Calculated properties

We ran DFT-r2SCAN on Ba<sub>2</sub>Ag<sub>2</sub>O<sub>3</sub> in C2/m, #12 and found that its mean atomic volume is 23 A^3/atom.

When MoS2, doped with 10^20.7 cm⁻³ Nb, grown at 1100 °C with anion share 0.86 is calculated with our DFT code (r²SCAN), the common logarithm of the number of holes per cubic centimeter is 20.70, the common logarithm of the solubility per cubic centimeter is 20.89 and the supersaturation in energy terms is -0.152 eV.

We ran DFT-r2SCAN on cubic Laves phase PuNi<sub>2</sub> in Fd-3m, #227 and found that its enthalpy of formation is -0.3 eV atom⁻¹.

We ran r²SCAN+U on NaVMoO<sub>6</sub> in Cm, #8 and found that its mass per unit volume is 3.81 g/cm³ and its decomposition energy ΔE<sub>d</sub> (compound minus competing phases) is 2 meV atom⁻¹.

When a (10-11)-oriented surface of BaAlSi in P6<sub>3</sub>/mmc, #194 is calculated with r²SCAN+rVV10, the surface energy γ is 1.0 J/m^2.

We ran r²SCAN, averaged at 300 K on ZnIn<sub>2</sub>O<sub>2</sub>Cl<sub>4</sub> in C2/m, #12 and found that its mean hole effective mass m<sub>h</sub>* is 1.75 m₀.

When Pd on Pd(100) at +2% strain, at 430 K and 0.3 ML/s is calculated with DFT-PBE, the diffusion barrier on the terrace is 0.750 eV and the step-down diffusion barrier is 0.844 eV.

We ran VASP (HSE06 on PBE+U geometries) on Al<sub>18</sub>Ga<sub>18</sub>N<sub>36</sub>:Ca and found that its defect level (VBM = 0) is 1.037 eV, its log₁₀ of the hole capture coefficient C<sub>p</sub> is -6.90 cm³/s, its temperature of the DLTS peak is 474 K and its radiative electron capture coefficient is 0.187 10⁻¹³ cm³/s.

When Tl<sub>2</sub>TeI<sub>4</sub> in I4/mmm, #139 is calculated with r²SCAN+rVV10, the enthalpy of formation is -0.4 eV atom⁻¹.

In experiments on LaN (Fm-3m), the density is 6.73 g/cm³ and the cohesive energy is 1205 kJ/mol, or 6.244 eV per atom (heats of formation). When B1 LaN is calculated with DFT-r2SCAN, the mass per unit volume is 6.80 g/cm³ and the cohesive energy E<sub>c</sub> is 5.88 eV atom⁻¹.

When a (0001)-oriented surface of Ti<sub>5</sub>Sn<sub>3</sub> in P6<sub>3</sub>/mcm, #193 is calculated with RPBE, the DFT (RPBE) adsorption energy for Cl* is -2.15 eV, the DFT-RPBE OH adsorption energy is -1.98 eV and the difference in adsorption energy (Cl minus OH) calculated with the RPBE functional is -0.17 eV.

When a (111)-oriented surface of K<sub>2</sub>CoIrS<sub>4</sub> in P2/m, #10 (ISPIN = 1) is calculated with r²SCAN+rVV10, the surface energy γ is 0.6 J/m^2.

When a (11-22)-oriented surface of PbLaBiO<sub>6</sub> in P312, #149 is calculated with r²SCAN+rVV10, the ionization energy (IE) calculated with a semilocal XC functional is 6.89 eV and the semilocal EA is 4.76 eV.

When Ge, doped with 10^20 cm⁻³ Ga, grown at 700 °C is calculated with our DFT code (r²SCAN) (remark: in holes, at the solubility limit), the log10 of the doping limit per cubic centimeter is 20.82.

We ran DFT-r2SCAN on Mo<sub>3</sub>TcC<sub>4</sub> in P-6m2, #187 and found that its mean atomic volume is 10 A^3/atom.

When AcCuPb in P6<sub>3</sub>/mmc, #194 is calculated with DFT-r2SCAN, the computed electronic band gap is 0.0 eV.

When VFeP2 in P63/mmc is calculated with DFT-r2SCAN, the mass per unit volume is 5.45 g/cm³, the decomposition energy ΔE<sub>d</sub> (compound minus competing phases) is 107 meV atom⁻¹, the cohesive energy E<sub>c</sub> is 4.60 eV atom⁻¹ and the N(E<sub>F</sub>) is 0.55 per eV per atom.

We ran r²SCAN+U on Hg2CrO5 in P21/c and found that its enthalpy of formation is -1.1 eV atom⁻¹.

We ran r²SCAN+rVV10 on a (011)-oriented surface of BaSeS in P-1, #2 and found that its surface energy γ is 0.4 J/m^2.

When a Te-on-I substitution in Na<sub>2</sub>ZrI<sub>6</sub> in R-3, #148 is calculated with r²SCAN+rVV10, the defect electron-phonon coupling strength (Huang-Rhys S) is 40.6 and the full width at half maximum (FWHM) of the emission band at room temperature is 0.45 eV.

When the (010) surface of TbNiAl2 in Cmcm is calculated with RPBE, the DFT (RPBE) adsorption energy for N* is -1.41 eV.

When 10 um 2H-Al<sub>3</sub>GaN<sub>4</sub> with 2E15/cm3 doping is calculated with PBE bands corrected to HSE06 with PBE electron-phonon scattering, in energy-diffusion and device equations, the reverse breakdown voltage is 4570 V and the E<sub>crit</sub> is 4.78 MV/cm.

We ran r²SCAN+rVV10 on tetragonal barium tetrafluorostannate and found that its enthalpy of formation is -3.4 eV atom⁻¹.

We ran r²SCAN+rVV10 on ReO3-type AlF<sub>3</sub> and found that its net spin moment is 0.0 μB/atom.